DFT results

C in Fd-3m, interstitial H, charge -1, no free-carrier scattering, 1e20 defects/cm³ / HSE06 (partly with r2SCAN force constants) + T-matrix and Boltzmann transport (remark: the same calculation in r2SCAN missed its lab check on dopants that give free carriers; from a small supercell, whose images affect the defect strongly) / reduction of the lattice thermal conductivity at 300 K: 54 % / added thermal resistivity at 300 K: 0.46 m K/kW